Calculated properties

Task: estimate the PBEsol result for neutral antisite Ta on the vanadium sublattice in TaVW₄ (P4/mmm) (24-atom supercell, elemental reference states).
Answer: energy of formation 0.1 eV

Q: What does r2SCAN give for a neutral Mg-on-In antisite (site 1 of 2) in MgIn2GeO6 (R3) (40-atom cell, from the pure elements)?
A: The energy of formation is 0.0 eV.

Q: What does HSE06 give for neutral antisite Se on the Ag sublattice in AgSeF₅ (Cc) (28-atom supercell, elemental reference states) (remark: doubtful: it includes the strain energy of another functional's geometry)?
A: The energy of formation is 2.9 eV.

Q: What does PET-OMat-S (machine-learned potential) give for a neutral Cu-on-Mg antisite in SrMgCu2 (P63/mmc) (32-atom cell, from the pure elements)?
A: The energy of formation is 0.2 eV.

Q: What does r2SCAN give for neutral antisite In on the As sublattice in In₃P₂As (Pmm2) (24-atom supercell, elemental reference states) (remark: doubtful)?
A: The energy of formation is 2.5 eV.

Task: estimate the MS-PBEl result for a neutral missing Pd atom in Pd₂Au (I4/mmm) (27-atom simulation cell, Pd-rich chemical potentials) (remark: doubtful: it includes the strain energy of another functional's geometry).
Answer: energy of formation 1.3 eV

Task: estimate the MACE-MPA-0 (machine-learned potential) result for a neutral missing O atom (site 2 of 4) in NaScAs₂O₇ (C2) (33-atom supercell, elemental reference states).
Answer: energy of formation 2.3 eV

Q: What does rMS-RPBEl give for a neutral Ti interstitial in Ti3VC3 (Cmcm) (28-atom cell, from the pure elements) (remark: doubtful: it includes the strain energy of another functional's geometry)?
A: The energy of formation is 2.8 eV.

Task: estimate the HSE06 result for a neutral missing La atom (3-fold site) in La₅Ir₂Sn (Fmmm) (32-atom supercell, elemental reference states) (remark: doubtful: it includes the strain energy of another functional's geometry).
Answer: energy of formation 1.5 eV

Task: estimate the revTPSS result for a neutral missing N atom (site 6 of 8) in SnGe₂Si₃N₈ (Pm) (28-atom supercell, elemental reference states) (remark: doubtful: it includes the strain energy of another functional's geometry).
Answer: energy of formation 2.9 eV

Task: estimate the r2SCAN result for neutral antisite N on the Zn sublattice in Ti₃ZnN (P6₃/mmc) (30-atom supercell, elemental reference states).
Answer: energy of formation 0.6 eV

Task: estimate the PBEsol result for a neutral K vacancy in KTaO3 (R-3) (40-atom cell, from the pure elements).
Answer: energy of formation 4.7 eV

Task: estimate the MACE-MPA-0+D3(BJ) (machine-learned potential) result for a neutral missing Hf atom in Hf₂ZrTiO₈ (C2/m) (36-atom supercell, elemental reference states).
Answer: energy of formation 15.3 eV

Q: What does WC give for neutral antisite Sc on the Y sublattice in YSc₂N₃ (P3̄m1) (24-atom supercell, elemental reference states) (remark: doubtful: it includes the strain energy of another functional's geometry)?
A: The energy of formation is -0.4 eV.

Task: estimate the r2SCAN result for a neutral missing Ir atom in SrIr₂B₂ (Fddd) (30-atom supercell, elemental reference states).
Answer: energy of formation 3.0 eV

Q: What does PET-OMAD-S (machine-learned potential) give for neutral antisite Zn on the Ga sublattice in YZnGa₂ (P4/mmm) (32-atom supercell, elemental reference states)?
A: The energy of formation is 0.5 eV.